DFT results

formula, space group, case, theory, remark, "common logarithm of the equilibrium pair formation constant at 100 °C (pairs over the product of unbound solutes, each normalised per host atom, at infinite dilution)", "common logarithm of the equilibrium pair formation constant at 400 °C (pairs over the product of unbound solutes, each normalised per host atom, at infinite dilution)"
Ir, Fm-3m, "Al-C pair (Al on Ir's site and interstitial C), 108-site supercell", r2SCAN meta-GGA, "not checked against measurements; the interaction reaches far, so further shells and periodic images may matter; only an order of magnitude, with no vibrational entropy", 3.3, 2.4
copper, Fm-3m, "pair of substitutional ruthenium (replacing copper) and interstitial carbon atoms, 108 atoms in the defect-free supercell", r2SCAN meta-GGA, "not checked against measurements; only an order of magnitude, with no vibrational entropy", 14.7, 8.5
aluminium, Fm-3m, "H_i-N_i defect pair, 108 atoms in the defect-free supercell", RPBE on rescaled r2SCAN geometries, "not checked against measurements; takes r2SCAN's k-mesh correction, which is too large for this functional; only an order of magnitude, with no vibrational entropy", 2.4, 1.8